DFT results

## a-Al2O3-coated a-InGa3Zn2O8, O atom (bonded to 1 H at 0.97 Å, 1 Ga at 1.86 Å and 1 In at 2.31 Å; bonded to the added H; 3.8 Å into the amorphous InGa3Zn2O8 from the interface) at a Ga vacancy with added 2 H (charge -1; 2.4 Å into the amorphous InGa3Zn2O8 from the interface) in a stack
HSE06 results
remark: one small model of the interface; includes a wider rearrangement of the stack
net charge on O from ground-state IAO population analysis: -0.78 e